Simulation summary

r2SCAN+U gives monoclinic KPu(PO₄)₂ (space group C2/m) a site moments (Pu) of 2.83 μB. r²SCAN gives orthorhombic RhPdGe₂ (space group Pmn2₁) a plasma frequency of 3.71 eV, a rms Fermi velocity of 5.01 ×10⁵ m/s, a resistivity times mean free path of 20.5 ×10⁻¹⁶ Ω m², a lowest plasma frequency of 2.97 eV, a highest plasma frequency of 4.83 eV and a resistivity times mean free path along best axis of 14.7 ×10⁻¹⁶ Ω m².